DFT results

At the r²SCAN+rVV10 level, AsTe₂ in P2₁/c shows a mass density of 5.85 g/cm³, a formation energy ΔE_cp relative to the most competing phases of 28 meV/atom and a cohesive energy (E_coh) of 2.67 eV per atom.